Computed values

PBEsol on HSE06 geometries gives an In$_{Si}$ center in 4H-carborundum [P6$_3$mc] (4H polytype, charge 0, spin 1/2, on the hexagonal site of Si, about C1 symmetry, nucleus: C with 4 Si at 1.88 to 1.89 Å, 6.39 Å from the atom with the most spin) an isotropic ¹³C hyperfine coupling constant of 4.96 MHz, an axial component b of the carbon-13 hyperfine tensor (A∥ = a + 2b) of 7.37 MHz and a Voronoi atomic spin population ρ of 0.066 electrons.
PBEsol on HSE06 geometries predicts that Be on C's site next to Si on C's site in C [Fd-3m] (charge -1, spin 1/2, about C3v symmetry, nucleus: C with 4 C at 1.53 to 1.56 Å, 3.77 Å from the atom with the most spin, mean of 3 alike) has an isotropic ¹³C hyperfine coupling constant of 19.5 MHz, an axial component b of the carbon-13 hyperfine tensor (A∥ = a + 2b) of 2.87 MHz and a Voronoi atomic spin population ρ of 0.027 electrons.